We ran HSE03 on AlAu$_{2}$BaGa (I$\bar{4}$m2) and found that its density of states N(E) averaged over approximately E$_{F}$ ± 0.4 eV is 0.454 states/eV per atom.
We ran r²SCAN+D3(BJ)+SOC on $\mathrm{Si_{W}}$[0] (3-fold site) in C$_{2}$SiTi$_{2}$W (P3m1) (48-atom cell) and found that its density of states N(E) averaged over approximately E$_{F}$ ± 0.4 eV is 0.347 states/eV per atom.
We ran optB88-vdW on $\mathrm{Nb_{In}}$ (site 2 of 2) in In$_{5}$Ti$_{2}$ (P4/mbm) (10% Nb) and found that its density of states N(E) averaged over approximately E$_{F}$ ± 0.4 eV is 0.776 states/eV per atom.
When Al$_{3}$RhRu$_{2}$ (P$\bar{3}$m1) is calculated with DFT-PBEsol, the density of states N(E) averaged over approximately E$_{F}$ ± 0.4 eV is 0.579 states/eV per atom.
When $\mathrm{V_{O}}$[0] (5-fold site) in Bi$_{3}$Ca$_{5}$O$_{12}$ (P$\bar{6}$2m) (40-atom cell) is calculated with DFT-PBEsol, the density of states N(E) averaged over approximately E$_{F}$ ± 0.4 eV is 0.098 states/eV per atom.
We ran BEEF-vdW on Te substituting for Sb (site 2 of 2) in Y5ScSb6 (C2/m) (1 in 18) and found that its density of states N(E) averaged over approximately E$_{F}$ ± 0.4 eV is 0.189 states/eV per atom.
We ran optB88-vdW on Ti6RhCu (Fmmm) and found that its density of states N(E) averaged over approximately E$_{F}$ ± 0.4 eV is 1.046 states/eV per atom.
When $\mathrm{Pt_{Ni}}$[0] (next to 4 Fe, 4 Ni and 4 Pt) in Fe$_{3}$Ni$_{7}$Pt$_{2}$ (P4/mmm) (48-atom cell) is calculated with BEEF-vdW, the density of states N(E) averaged over approximately E$_{F}$ ± 0.4 eV is 0.912 states/eV per atom, the spin polarization near E$_{F}$ is -60.07 %, the total spin magnetic moment of the cell is 56.85 μB and the largest atomic spin magnetic moment is 3.013 μB.
We ran DFT-PBEsol on a neutral As interstitial in SrRhAs (P63/mmc) (24-atom cell) and found that its density of states N(E) averaged over approximately E$_{F}$ ± 0.4 eV is 0.615 states/eV per atom.
We ran DFT-HSE06 on $\mathrm{Ga_{Zn}}$ in BaSnZn (P6$_{3}$/mmc) (1 in 8) and found that its density of states N(E) averaged over approximately E$_{F}$ ± 0.4 eV is 0.302 states/eV per atom.
We ran r²SCAN+D3(BJ) on $\mathrm{Al_{Mg}}$[0] in Al$_{4}$CaMg (F$\bar{4}$3m) (48-atom cell) (remark: doubtful) and found that its density of states N(E) averaged over approximately E$_{F}$ ± 0.4 eV is 0.507 states/eV per atom.
We ran SG4 on $\mathrm{Rh_{Sn}}$ in zeta′-Au$_{5}$Sn (1 in 4) and found that its density of states N(E) averaged over approximately E$_{F}$ ± 0.4 eV is 0.381 states/eV per atom.